First-principles data

* α-MoO3 [Pnma], F on O's site, site 4c at 0.09 0.25 0.52: DD-RSH-CAM (remark: further charges may be stable) (+/0) defect level above the top of the valence band 2.88 eV, (+/0) defect level below the bottom of the conduction band 1.79 eV, (0/−) defect level above the top of the valence band 4.00 eV, (0/−) defect level below the bottom of the conduction band 0.67 eV
* PdZnLa2O6 [No. 14], zinc antisite on the lanthanum site: r2SCAN with HSE06 band edges (0/−) defect level above the top of the valence band 0.45 eV, (0/−) defect level below the bottom of the conduction band 2.49 eV
* Ruddlesden-Popper Al2La2SrO7 [No. 139], magnesium substituting for aluminum: r2SCAN with HSE06 band edges (remark: further charges may be stable) (0/−) defect level above the top of the valence band 0.90 eV, (0/−) defect level below the bottom of the conduction band 3.48 eV
* α-Al2O3 [No. 167], defect pair of the copper interstitial and magnesium substituting for aluminum: HSE06 hybrid DFT (remark: the host may rearrange around Mg_Al–Cu_i(-2); Mg_Al–Cu_i can rearrange into a lower defect) (0/2−) defect level above the top of the valence band 7.61 eV, (0/2−) defect level below the bottom of the conduction band 0.50 eV
* orthorhombic MgSiN2 [Pna21], N vacancy, site 4a at 0.11 0.16 0.42: DD-RSH-CAM (3+/2+) defect level above the top of the valence band 1.34 eV, (3+/2+) defect level below the bottom of the conduction band 5.11 eV, (2+/+) defect level above the top of the valence band 1.56 eV, (2+/+) defect level below the bottom of the conduction band 4.89 eV, (+/0) defect level above the top of the valence band 4.34 eV, (+/0) defect level below the bottom of the conduction band 2.11 eV
* Ag2GaAlS4 [I-4], F on S's site: r2SCAN with HSE06 band edges (remark: further charges may be stable) (+/−) defect level above the top of the valence band 1.75 eV, (+/−) defect level below the bottom of the conduction band 0.96 eV
* ZnTe [F-43m], Ti on Zn's site: HSE06 hybrid DFT (+/0) defect level above the top of the valence band 0.67 eV, (+/0) defect level below the bottom of the conduction band 1.65 eV
* BiY3O3 [No. 12], fluorine substituting for oxygen, atomic position 4i: 0.31, 0, 0.59: r2SCAN with HSE06 band edges (remark: further charges may be stable) (+/−) defect level above the top of the valence band 0.22 eV, (+/−) defect level below the bottom of the conduction band 0.49 eV